Calculated properties

- ZrAg₂Cl₆ (#163): r2SCAN+rVV10 enthalpy of formation -1.50 eV atom⁻¹
- Nb₄SiTe₄ (#72): r2SCAN+rVV10 enthalpy of formation -0.71 eV atom⁻¹
- Cs2Ag2F9 (C2/m): r2SCAN+rVV10 enthalpy of formation -1.76 eV atom⁻¹
- Re₂Hf₃Si₃C (#193): r2SCAN meta-GGA enthalpy of formation -0.69 eV atom⁻¹
- sodium ferrate (#63): r2SCAN meta-GGA enthalpy of formation -1.47 eV atom⁻¹ [experiment: Na2FeO4 (phase not stated): formation enthalpy = -251 kcal/mol]
- BiBeBa₂N (#63): r2SCAN+rVV10 enthalpy of formation -0.90 eV atom⁻¹
- Tl2GeTe2 (R-3m): r2SCAN+rVV10 enthalpy of formation -0.18 eV atom⁻¹
- BeB2 (P6/mmm): DFT (PBE) enthalpy of formation 0.12 eV atom⁻¹ [experiment: BeB2 (phase not stated): formation enthalpy = -0.224 eV/atom (298 K)]